## amorphous 1:2:1 indium-gallium-zinc oxide, Zn atom (bonded to 4 O; 3.11 Å from the defect) at interstitial H (charge -1; as a hydroxyl; nearest metals Ga at 2.5 Å, In at 2.7 Å, In at 3.0 Å, Ga at 3.1 Å and Zn at 3.1 Å)
r2SCAN results
remark: not checked against measurements; a learned potential made the glass; it may ionize in a larger cell; metals trap two of the electrons, and in HSE06 such forms are almost never as stable as charge +1; without the cell's charged background, about 0.2 eV higher per unit of positive charge; with the core hole its sign may differ
initial-state Zn 1s core-level shift (CLS) from the mean Zn binding energy in the defect-free film: -0.08 eV
initial-state contribution to the Zn 1s binding energy shift, referenced to the same atom with no defect present: 0.01 eV

## a-Ga-Zn-O (cation ratio Ga:Zn = 1:1), Zn atom (bonded to 5 O; 2.49 Å from the defect) at interstitial H (charge -1; as a hydroxyl; nearest metals Ga at 2.4 Å, Zn at 2.5 Å, Zn at 2.5 Å, Ga at 2.8 Å and Ga at 3.0 Å)
r2SCAN results
remark: not checked against measurements; a learned potential made the glass; metals trap two of the electrons; without the cell's charged background, about 0.2 eV higher per unit of positive charge; with the core hole its sign may differ
initial-state Zn 1s core-level shift (CLS) from the mean Zn binding energy in the defect-free film: 0.12 eV
initial-state contribution to the Zn 1s binding energy shift, referenced to the same atom with no defect present: -0.04 eV

## amorphous 1:1:4 indium-gallium-zinc oxide, Zn atom (bonded to 4 O; 3.64 Å from the defect) at an O vacancy with one H 3.0 Å away (charge -1; as H on metal; the missing O was bonded to 1 In and 2 Zn; the metals nearest to the vacant site are In at 1.5 Å, Zn at 1.7 Å, Zn at 2.6 Å, Ga at 3.1 Å and Zn at 3.1 Å)
r2SCAN results
remark: not checked against measurements; a learned potential made the glass; metals trap two of the electrons, and in HSE06 such forms are almost never as stable as charge +1; without the cell's charged background, about 0.2 eV higher per unit of positive charge; with the core hole its sign may differ
initial-state Zn 1s core-level shift (CLS) from the mean Zn binding energy in the defect-free film: 0.14 eV
initial-state contribution to the Zn 1s binding energy shift, referenced to the same atom with no defect present: -0.05 eV

## amorphous Ga-Zn oxide (Ga:Zn = 1:2), Zn atom (bonded to 4 O; 3.03 Å from the defect) at interstitial H (charge -1; as H on metal; nearest metals Zn at 1.6 Å, Zn at 1.7 Å, Ga at 2.7 Å, Zn at 3.0 Å and Ga at 3.5 Å)
r2SCAN results
remark: not checked against measurements; a learned potential made the glass; usually not the lowest form at this charge; includes a lasting rearrangement of the glass; without the cell's charged background, about 0.2 eV higher per unit of positive charge; with the core hole its sign may differ
initial-state Zn 1s core-level shift (CLS) from the mean Zn binding energy in the defect-free film: -0.22 eV
initial-state contribution to the Zn 1s binding energy shift, referenced to the same atom with no defect present: -0.51 eV

## amorphous In-Zn oxide (In:Zn = 1:2), Zn atom (bonded to 4 O; 3.82 Å from the defect) at interstitial H (charge -1; as a hydroxyl; nearest metals Zn at 2.2 Å, Zn at 2.4 Å, Zn at 2.5 Å, In at 2.7 Å and In at 2.7 Å)
r2SCAN results
remark: not checked against measurements; a learned potential made the glass; metals trap two of the electrons, and in HSE06 such forms are almost never as stable as charge +1; includes a lasting rearrangement of the glass; without the cell's charged background, about 0.2 eV higher per unit of positive charge; with the core hole its sign may differ
initial-state Zn 1s core-level shift (CLS) from the mean Zn binding energy in the defect-free film: -0.03 eV
initial-state contribution to the Zn 1s binding energy shift, referenced to the same atom with no defect present: -0.06 eV

## amorphous In-Ga-Zn oxide (In:Ga:Zn = 2:1:3), Zn atom (bonded to 4 O; 3.84 Å from the defect) at an O vacancy holding one H (charge -1; as H on metal; the missing O was bonded to 2 In and 2 Zn; nearest metals Zn at 1.7 Å, In at 1.8 Å, Zn at 2.0 Å, In at 2.4 Å and In at 3.5 Å)
r2SCAN results
remark: not checked against measurements; a learned potential made the glass; it may ionize in a larger cell; metals trap two of the electrons, and in HSE06 such forms are almost never as stable as charge +1; without the cell's charged background, about 0.2 eV higher per unit of positive charge; with the core hole its sign may differ
initial-state Zn 1s core-level shift (CLS) from the mean Zn binding energy in the defect-free film: -0.28 eV
initial-state contribution to the Zn 1s binding energy shift, referenced to the same atom with no defect present: 0.03 eV

## amorphous In-Zn oxide (In:Zn = 1:5), Zn atom (bonded to 4 O; 2.52 Å from the defect) at interstitial H (charge -1; as a hydroxyl; nearest metals Zn at 2.5 Å, Zn at 2.5 Å, Zn at 2.5 Å, Zn at 2.6 Å and Zn at 3.1 Å)
r2SCAN results
remark: not checked against measurements; a learned potential made the glass; it may ionize in a larger cell; metals trap two of the electrons, and in HSE06 such forms are almost never as stable as charge +1; without the cell's charged background, about 0.2 eV higher per unit of positive charge; with the core hole its sign may differ
initial-state Zn 1s core-level shift (CLS) from the mean Zn binding energy in the defect-free film: 0.02 eV
initial-state contribution to the Zn 1s binding energy shift, referenced to the same atom with no defect present: 0.08 eV

## a-Ga-Zn-O (cation ratio Ga:Zn = 1:5), Zn atom (neighbours O at 1.96, 1.98 and 1.99 Å; H at 1.67 Å; nearest metal Zn at 2.96 Å; 1.67 Å from the defect) at interstitial H (charge -1; as H on metal; nearest metals Zn at 1.7 Å, Zn at 1.8 Å, Zn at 2.9 Å, Zn at 3.0 Å and Ga at 3.1 Å)
r2SCAN results
remark: not checked against measurements; a learned potential made the glass; usually not the lowest form at this charge; without the cell's charged background, about 0.2 eV higher per unit of positive charge; with the core hole its sign may differ
initial-state Zn 1s core-level shift (CLS) from the mean Zn binding energy in the defect-free film: 0.52 eV
initial-state contribution to the Zn 1s binding energy shift, referenced to the same atom with no defect present: 0.11 eV

## amorphous InGaZnO4 (cooled at 3 K/ps), Zn atom (bonded to 4 O; 2.47 Å from the defect) at interstitial H (charge -1; as H on metal; nearest metals In at 1.8 Å, Zn at 2.5 Å, Ga at 2.9 Å, In at 3.1 Å and Ga at 3.1 Å)
r2SCAN results
remark: not checked against measurements; a learned potential made the glass; usually not the lowest form at this charge; includes a lasting rearrangement of the glass; without the cell's charged background, about 0.2 eV higher per unit of positive charge; with the core hole its sign may differ
initial-state Zn 1s core-level shift (CLS) from the mean Zn binding energy in the defect-free film: 0.07 eV
initial-state contribution to the Zn 1s binding energy shift, referenced to the same atom with no defect present: 0.32 eV

## a-In-Zn-O (cation ratio In:Zn = 1:3), Zn atom (bonded to 4 O; 2.42 Å from the defect) at two interstitial H from a split H2 (charge 0; as one H on metal and a hydroxyl; the metals nearest to either H are Zn at 1.6 Å, Zn at 2.3 Å, Zn at 2.4 Å, Zn at 2.4 Å and Zn at 2.6 Å)
r2SCAN results
remark: not checked against measurements; a learned potential made the glass; with the core hole its sign may differ
initial-state Zn 1s core-level shift (CLS) from the mean Zn binding energy in the defect-free film: 0.28 eV
initial-state contribution to the Zn 1s binding energy shift, referenced to the same atom with no defect present: 0.38 eV

## amorphous In-Zn oxide (In:Zn = 5:1), Zn atom (neighbours O at 2.03, 2.09, 2.10 and 2.15 Å; H at 1.76 Å; nearest metal Zn at 2.79 Å; 1.76 Å from the defect) at interstitial H (charge -1; as H on metal; nearest metals Zn at 1.8 Å, In at 2.0 Å, In at 3.3 Å, In at 3.3 Å and In at 3.4 Å)
r2SCAN results
remark: not checked against measurements; a learned potential made the glass; usually not the lowest form at this charge; without the cell's charged background, about 0.2 eV higher per unit of positive charge; with the core hole its sign may differ
initial-state Zn 1s core-level shift (CLS) from the mean Zn binding energy in the defect-free film: 0.18 eV
initial-state contribution to the Zn 1s binding energy shift, referenced to the same atom with no defect present: -0.17 eV

## a-In-Zn-O (cation ratio In:Zn = 1:1), Zn atom (bonded to 4 O; 3.62 Å from the defect) at an O vacancy (charge 0; the missing O was bonded to 1 In and 2 Zn; nearest metals Zn at 1.7 Å, In at 1.8 Å, Zn at 2.3 Å, Zn at 3.4 Å and Zn at 3.5 Å)
r2SCAN results
remark: not checked against measurements; a learned potential made the glass; the structure isn't a minimum in HSE06; with the core hole its sign may differ
initial-state Zn 1s core-level shift (CLS) from the mean Zn binding energy in the defect-free film: 0.14 eV
initial-state contribution to the Zn 1s binding energy shift, referenced to the same atom with no defect present: 0.02 eV

## a-In-Zn-O (cation ratio In:Zn = 2:1), Zn atom (neighbours O at 1.97, 2.00, 2.08, 2.12 and 2.19 Å; nearest metal Zn at 2.91 Å), quenched, defect-free, sample ID 5
r2SCAN results
remark: not checked against measurements; a learned potential made the glass
initial-state Zn 1s core-level shift (CLS) from the mean Zn binding energy in the defect-free film: 0.09 eV

## amorphous 1:3:6 indium-gallium-zinc oxide, Zn atom (neighbours O at 1.97, 2.02 and 2.10 Å; H at 1.68 Å; nearest metal Ga at 3.01 Å; 1.68 Å from the defect) at interstitial H (charge -1; as H on metal; nearest metals Zn at 1.7 Å, Ga at 1.9 Å, Ga at 2.8 Å, In at 2.8 Å and Zn at 2.9 Å)
r2SCAN results
remark: not checked against measurements; a learned potential made the glass; usually not the lowest form at this charge; without the cell's charged background, about 0.2 eV higher per unit of positive charge; with the core hole its sign may differ
initial-state Zn 1s core-level shift (CLS) from the mean Zn binding energy in the defect-free film: 0.34 eV
initial-state contribution to the Zn 1s binding energy shift, referenced to the same atom with no defect present: 0.11 eV

## amorphous 2:3:1 indium-gallium-zinc oxide, Zn atom (bonded to 5 O; 3.81 Å from the defect) at interstitial H (charge -1; as H on metal; nearest metals Zn at 1.6 Å, Zn at 1.8 Å, In at 2.6 Å, Ga at 3.1 Å and Ga at 3.4 Å)
r2SCAN results
remark: not checked against measurements; a learned potential made the glass; usually not the lowest form at this charge; includes a lasting rearrangement of the glass; without the cell's charged background, about 0.2 eV higher per unit of positive charge; with the core hole its sign may differ
initial-state Zn 1s core-level shift (CLS) from the mean Zn binding energy in the defect-free film: 0.20 eV
initial-state contribution to the Zn 1s binding energy shift, referenced to the same atom with no defect present: -0.13 eV

## amorphous 1:3:2 indium-gallium-zinc oxide, Zn atom (neighbours O at 1.94, 1.95 and 2.05 Å; H at 1.76 Å; nearest metal Zn at 2.62 Å; 1.76 Å from the defect) at an O vacancy holding two H (charge +2; as one H on metal and a hydroxyl; the missing O was bonded to 1 Ga and 3 Zn; nearest metals Zn at 1.8 Å, Zn at 1.9 Å, Ga at 2.2 Å, Zn at 2.9 Å and Ga at 3.3 Å)
r2SCAN results
remark: not checked against measurements; a learned potential made the glass; without the cell's charged background, about 0.2 eV higher per unit of positive charge; with the core hole its sign may differ
initial-state Zn 1s core-level shift (CLS) from the mean Zn binding energy in the defect-free film: 0.67 eV
initial-state contribution to the Zn 1s binding energy shift, referenced to the same atom with no defect present: 0.65 eV

## amorphous In-Ga-Zn oxide (In:Ga:Zn = 10:1:1), Zn atom (neighbours O at 1.93, 1.93, 1.96 and 2.08 Å; nearest metal In at 2.95 Å; 2.21 Å from the defect) at an O vacancy (charge +2; the missing O was bonded to 3 In and 1 Zn; nearest metals In at 2.0 Å, Zn at 2.2 Å, In at 2.2 Å, In at 2.9 Å and Zn at 3.1 Å)
r2SCAN results
remark: not checked against measurements; a learned potential made the glass; includes a lasting rearrangement of the glass; without the cell's charged background, about 0.2 eV higher per unit of positive charge; with the core hole its sign may differ
initial-state Zn 1s core-level shift (CLS) from the mean Zn binding energy in the defect-free film: 0.35 eV
initial-state contribution to the Zn 1s binding energy shift, referenced to the same atom with no defect present: 0.55 eV

## amorphous 3:2:1 indium-gallium-zinc oxide, Zn atom (bonded to 5 O; 3.48 Å from the defect) at an O vacancy (charge +2; the missing O was bonded to 1 In, 2 Ga and 1 Zn; nearest metals In at 2.3 Å, Ga at 2.3 Å, Ga at 2.4 Å, Zn at 2.9 Å and Ga at 3.0 Å)
r2SCAN results
remark: not checked against measurements; a learned potential made the glass; without the cell's charged background, about 0.2 eV higher per unit of positive charge; with the core hole its sign may differ
initial-state Zn 1s core-level shift (CLS) from the mean Zn binding energy in the defect-free film: 0.44 eV
initial-state contribution to the Zn 1s binding energy shift, referenced to the same atom with no defect present: 0.30 eV

## amorphous 1:1:2 indium-gallium-zinc oxide, Zn atom (neighbours O at 1.88, 1.89 and 1.95 Å; nearest metal In at 2.95 Å; 2.12 Å from the defect) at an O vacancy (charge +2; the missing O was bonded to 1 Ga and 3 Zn; nearest metals Zn at 2.1 Å, Zn at 2.3 Å, Ga at 2.9 Å, Zn at 2.9 Å and Zn at 3.4 Å)
r2SCAN results
remark: not checked against measurements; a learned potential made the glass; without the cell's charged background, about 0.2 eV higher per unit of positive charge; with the core hole its sign may differ
initial-state Zn 1s core-level shift (CLS) from the mean Zn binding energy in the defect-free film: 0.87 eV
initial-state contribution to the Zn 1s binding energy shift, referenced to the same atom with no defect present: 0.74 eV